Compound & Symmetry & System & Method & Remark & Result \\
\hline
monoclinic Al4 Cu5 Ni1 & Cm & V$_\text{Cu}^{×}$ (next to 6 Al, 4 Cu and 2 Ni), pure-element reservoirs, 30-atom supercell & TM & doubtful: it includes the strain energy of another functional's geometry & defect formation energy 1.19 eV \\
cubic Al1 Co1 Li1 Ta1(110) & F$\bar{4}$3m & slab thickness = 16.6 Å & HISS & doubtful: it includes the strain energy of another functional's geometry & surface energy 2.57 J/m^2 \\
tetragonal Cu1 Pd12 Pt1 Ta2 & I4/mmm & - & HSE06 & - & density of states N(E) averaged over approximately E$_{F}$ ± 0.4 eV 0.374 states/eV per atom \\
monoclinic Rh1 Ta1 & P2/m & - & r2SCAN+SOC & - & density of states N(E) averaged over approximately E$_{F}$ ± 0.2 eV 0.892 states/eV per atom \\
KHBr2 & I4/mcm & - & SCAN & - & volume 27.2 A^3/atom \\
cubic Au1 H3 Ti3 & Pm$\bar{3}$n & Sb$_\text{Au}$, substitution level 1/4 & HSE06 & - & ΔE$_{sub}$ 0.20 eV \\
monoclinic Cd2 Hg2 S1 Se3 & Pm & Cl$_\text{Se}$ (site 1 of 3), substitution level 1/12 & PET-OMat-S (machine-learned potential) & - & ΔE$_{sub}$ -0.70 eV \\
orthorhombic Ca3 S1 Si1 & Imma & - & r2SCAN & - & density 2.103 g cm⁻³; mean NN distance 2.778 Å; unit-cell edge length a 7.280 Å; b-axis lattice constant 10.76 Å; lattice parameter c 7.273 Å; average distance between S and its 6 nearest neighbours 2.752 Å \\
scheelite YLF(101) & - & slab thickness = 9.3 Å & HISS & doubtful: it includes the strain energy of another functional's geometry & surface energy 1.09 J/m^2 \\
O3-nickel dioxide & - & free-standing 2D crystal, 2-layer-thick film & PBEsol+DMFT & - & highest long-lived on-site d-electron moment in the paramagnetic (PM) phase 0.000 Bohr magnetons; largest equal-time local magnetic moment of any d shell 1.191 Bohr magnetons \\
orthorhombic Al1 Cu1 Zn2(100) & Pmmn & slab thickness = 4.3 Å & PBEsol & doubtful & E$_{vac}$ − E$_{F}$ 4.49 eV \\
rhombohedral Mo4 V1 W8(0001) & R$\bar{3}$m & slab thickness = 11.7 Å & optPBE-vdW & - & density of states N(E) averaged over approximately E$_{F}$ ± 0.2 eV 0.731 states/eV per atom \\
In2AsSb & P4/nmm & (100) surface, 11.3 Å film & r2SCAN & doubtful: it includes the strain energy of another functional's geometry & surface energy 0.37 J/m^2 \\
hexagonal Ba1 Mo3 Te3(0001) & P6$_{3}$/m & slab thickness = 6.8 Å & PBEsol & - & E$_{vac}$ − E$_{F}$ 3.26 eV \\
Pt3CuAl6 & P3m1 & - & r2SCAN+SOC & - & density of states N(E) averaged over approximately E$_{F}$ ± 0.4 eV 0.172 states/eV per atom \\
tetragonal Ga2 Ni4 Sr1 & I4/mcm & - & PBEsol & without LO-TO splitting & maximum zone-center phonon frequency (no LO-TO splitting) 280 cm-1 \\
rhombohedral As4 Rh4 Se3 Te1 & R3 & - & HSE06 & - & volume 17.9 A^3/atom \\
monoclinic Se6 Sn1 Sr5 & C2/m & - & LDA & doubtful: it includes the strain energy of another functional's geometry & formation energy from the elements -1.93 eV atom⁻¹ \\
Hf4SiP & P4/mcc & - & HSE06 & doubtful: it includes the strain energy of another functional's geometry & formation energy from the elements -0.95 eV atom⁻¹ \\
Ge6SiC & Cm & (010) surface, 5.6 Å film & optB88-vdW & - & calculated E$_{g}$ 0.00 eV \\
monoclinic S1 Se3 Si1 Sn2 & Cm & - & r2SCAN & - & formation energy from the elements -0.45 eV atom⁻¹ \\
A15 W3Si & Pm-3n & Al substituting for Si, 1 in 8 & r2SCAN+D3(BJ) & - & density of states N(E) averaged over approximately E$_{F}$ ± 0.4 eV 0.406 states/eV per atom \\
tetragonal C1 N3 Ti8 & P$\bar{4}$m2 & V$_\text{Ti}^{×}$ (site 1 of 4), periodic cell with 24 atoms & r2SCAN & - & mean radial displacement of the defect's first coordination shell (positive outward) 0.042 Å; greatest distance moved by any host atom 0.147 Å \\
cubic Mg1 Ni4 Ti1 & F$\bar{4}$3m & V$_\text{Mg}^{×}$, pure-element reservoirs, 24-atom supercell & LDA & doubtful: it includes the strain energy of another functional's geometry & defect formation energy 2.29 eV \\